Calculated properties

Q: What does rVV10 give for Rh substituting for Ge in chalcopyrite ZnGeP2 (space group I-42d) (1 in 10) (remark: doubtful: it includes the strain energy of another functional's geometry)?
A: The substitution energy E_sub is 0.7 eV.

Q: What does r2SCAN-L give for Al6As5Sb (space group No. 146)?
A: The calculated largest energy gap near the Fermi level is 1.703 eV and the calculated E_gap (HOMO-LUMO) is 1.703 eV.

Task: estimate the HSE06 result for Ag substituting for Nb (12-fold site) in Nb3B4 (space group C2/m) (1 in 15).
Answer: mean density of states in a window of roughly ±0.4 eV centred on E_F 0.191 states/eV per atom

Q: What does HSE06 give for the (100) surface of RbBi2Br7 (space group P-1) (14.7 Å film)?
A: The E_vac − E_CBM is 3.9 eV.

Q: What does PBEsol give for a neutral C vacancy (site 4 of 4) in Ti3W3Al2C4 (space group P3m1) (48-atom cell, from the pure elements)?
A: The defect formation energy is 2.1 eV.

Task: estimate the vdW-DF2 result for Na3Mn2SbO6 (space group No. 12).
Answer: maximum atom-resolved spin moment 4.384 Bohr magnetons

Task: estimate the PBEsol result for a two-dimensional crystal of SnGe5S4Se8.
Answer: average nearest-neighbor distance 2.481 Å, thickness t measured between outermost atomic centres 3.157 Å, lattice parameter a 7.122 Å, b lattice parameter 9.385 Å, average distance d_avg from Sn to the 6 nearest atoms 2.596 Å and average distance d_avg from Ge to the 6 nearest atoms 2.517 Å

Task: estimate the TM result for Sb_P (3-fold site) in Ca3Cu2Zn2P4 (space group No. 164) (sublattice concentration 1/12).
Answer: calculated E_gap (HOMO-LUMO) 0.000 eV

Q: What does HISS give for ZnInNO (space group No. 26)?
A: The calculated largest energy gap near the Fermi level is 1.838 eV and the calculated E_gap (HOMO-LUMO) is 1.838 eV.

Task: estimate the optB88-vdW result for Hf5Si4 (space group No. 92).
Answer: mean density of states in a window of roughly ±0.4 eV centred on E_F 0.513 states/eV per atom

Q: What does PBEsol give for B_C (site 2 of 2) in CsCaCO3F (space group No. 189) (sublattice concentration 1/6)?
A: The substitution energy E_sub is -0.1 eV.

Q: What does r²SCAN give for a slab model of the (001) surface of MoIrAl (~11 Å thick ({10-10} of the parent hexagonal lattice), outermost Al replaced by Ru)?
A: The calculated bandgap energy is 0.0 eV.